Computed values

Ca2CuRh3O8 (space group Cm) / DFT (r2SCAN) / average phonon wavenumber 356 cm-1 / Debye characteristic temperature from the first moment of the phonon spectrum 683 K / width of the largest phonon bandgap 14 cm-1 / ZPVE 66.2 meV atom⁻¹ / specific heat capacity at constant volume cV (T = 298 K) 0.462 J g⁻¹ K⁻¹
PtO4 (space group C2/m) / r²SCAN+rVV10 / average phonon frequency of the Pt atoms 204 cm-1 / average phonon frequency of the O atoms 439 cm-1
SrSbF7 (space group P-1) / DFT (r2SCAN) / average phonon frequency of the Sr atoms 134 cm-1 / average phonon frequency of the Sb atoms 250 cm-1 / average phonon frequency of the F atoms 307 cm-1
half-Heusler ZnNiSb / DFT (r2SCAN) / average phonon frequency of the Ni atoms 180 cm-1 / average phonon frequency of the Zn atoms 130 cm-1 / average phonon frequency of the Sb atoms 133 cm-1
BaB2S3O13 (space group Pnma) / DFT (r2SCAN) / average phonon frequency of the Ba atoms 100 cm-1 / average phonon frequency of the B atoms 821 cm-1 / average phonon frequency of the S atoms 693 cm-1 / average phonon frequency of the O atoms 548 cm-1
BaAl4O7 (space group Pnma) / DFT (r2SCAN) / average phonon frequency of the Ba atoms 67 cm-1 / average phonon frequency of the Al atoms 488 cm-1 / average phonon frequency of the O atoms 485 cm-1
Mo2EuTlO8 (space group P4/nnc) / DFT (r2SCAN) / average phonon frequency of the Tl atoms 36 cm-1 / average phonon frequency of the Eu atoms 127 cm-1 / average phonon frequency of the Mo atoms 289 cm-1 / average phonon frequency of the O atoms 419 cm-1
CuSrAs (space group P6_3/mmc) / DFT (r2SCAN) / average phonon wavenumber 133 cm-1 / Debye characteristic temperature from the first moment of the phonon spectrum 256 K / width of the largest phonon bandgap 0 cm-1 / ZPVE 24.8 meV atom⁻¹ / specific heat capacity at constant volume cV (T = 298 K) 0.319 J g⁻¹ K⁻¹
ThAgPO (space group P4/nmm) / DFT (r2SCAN) / average phonon frequency of the Th atoms 110 cm-1 / average phonon frequency of the Ag atoms 101 cm-1 / average phonon frequency of the P atoms 241 cm-1 / average phonon frequency of the O atoms 372 cm-1
V2BaF12 (space group C2) / r²SCAN+rVV10 / average phonon frequency of the Ba atoms 93 cm-1 / average phonon frequency of the V atoms 391 cm-1 / average phonon frequency of the F atoms 317 cm-1
CrAuF6 (space group R-3) / r²SCAN+U / average phonon frequency of the Au atoms 131 cm-1 / average phonon frequency of the Cr atoms 335 cm-1 / average phonon frequency of the F atoms 301 cm-1
In2ZnTeS3 (space group P2/m) / r²SCAN+rVV10 / average phonon frequency of the Zn atoms 142 cm-1 / average phonon frequency of the In atoms 119 cm-1 / average phonon frequency of the Te atoms 112 cm-1 / average phonon frequency of the S atoms 240 cm-1
ordered Mg0.8Hg0.2S (space group R3m) / DFT (r2SCAN) / average phonon frequency of the Mg atoms 257 cm-1 / average phonon frequency of the Hg atoms 57 cm-1 / average phonon frequency of the S atoms 236 cm-1
Ca3NF3 (space group Pm-3m) / DFT (r2SCAN) / average phonon frequency of the Ca atoms 224 cm-1 / average phonon frequency of the N atoms 427 cm-1 / average phonon frequency of the F atoms 226 cm-1
Al2Si2O7 (space group C2/c) / DFT (r2SCAN) / average phonon frequency of the Al atoms 451 cm-1 / average phonon frequency of the Si atoms 599 cm-1 / average phonon frequency of the O atoms 547 cm-1
GaBiCaB2O7 (space group Cmm2) / DFT (r2SCAN) / average phonon frequency of the Ca atoms 221 cm-1 / average phonon frequency of the Bi atoms 99 cm-1 / average phonon frequency of the Ga atoms 260 cm-1 / average phonon frequency of the B atoms 785 cm-1 / average phonon frequency of the O atoms 493 cm-1
PtYSr2O6 (space group P2_1/c) / DFT (r2SCAN) / average phonon frequency of the Sr atoms 119 cm-1 / average phonon frequency of the Y atoms 200 cm-1 / average phonon frequency of the Pt atoms 206 cm-1 / average phonon frequency of the O atoms 388 cm-1
ZnWN2 (space group P63/mmc) / DFT (r2SCAN) / average phonon frequency of the Zn atoms 156 cm-1 / average phonon frequency of the W atoms 214 cm-1 / average phonon frequency of the N atoms 553 cm-1
CsCl-type InY / DFT (r2SCAN) / average phonon frequency of the Y atoms 120 cm-1 / average phonon frequency of the In atoms 93 cm-1
Rb2LiCoH6 (space group P-3m1) / DFT (r2SCAN) / average phonon frequency of the Rb atoms 74 cm-1 / average phonon frequency of the Li atoms 387 cm-1 / average phonon frequency of the Co atoms 218 cm-1 / average phonon frequency of the H atoms 1070 cm-1
ordered In0.25Al0.75N (space group Cm) / DFT (r2SCAN) / average phonon frequency of the In atoms 180 cm-1 / average phonon frequency of the Al atoms 412 cm-1 / average phonon frequency of the N atoms 590 cm-1
Cr2SrP2 (space group I4/mmm) / DFT (r2SCAN) / average phonon frequency of the Sr atoms 104 cm-1 / average phonon frequency of the Cr atoms 210 cm-1 / average phonon frequency of the P atoms 265 cm-1
CrEr3S6 (space group Pnnm) / DFT (r2SCAN) / average phonon frequency of the Er atoms 107 cm-1 / average phonon frequency of the Cr atoms 227 cm-1 / average phonon frequency of the S atoms 254 cm-1
Ni20Zr3B6 (space group Fm-3m) / DFT (r2SCAN) / average phonon frequency of the Zr atoms 180 cm-1 / average phonon frequency of the Ni atoms 211 cm-1 / average phonon frequency of the B atoms 478 cm-1